Simulation summary

Formula & Symmetry & System & Functional & Volume per atom [Å³/atom] \\
\hline
Au$_2$CuIn & Pmmm & - & GGA-PBE & 17 \\
Si4C2SnGe & Pm & 1 + 1 superlattice & GGA-PBE & 17 \\
Al$_2$GaInN$_4$ & I$\bar{4}$ & SL with (m, n) = (1, 1) & AM05 & 12 \\
BiLuPSc & P2/m & SL with (m, n) = (1, 1) & GGA-PBE & 24 \\
Pb4C2SnGe & P3m1 & 2 + 2 superlattice & SevenNet-0 (machine-learned potential) & 26 \\
ordered Al$_{0.5}$Ga$_{0.5}$N & P$\bar{3}$m1 & SL with (m, n) = (4, 4) & PET-OMat-S (machine-learned potential) & 11 \\
NiPd & P$\bar{3}$m1 & SL with (m, n) = (2, 2) & PET-OMat-S (machine-learned potential) & 13 \\
Mo$_2$N$_4$TiV & P$\bar{6}$m2 & SL with (m, n) = (1, 1) & PET-OMat-S (machine-learned potential) & 10 \\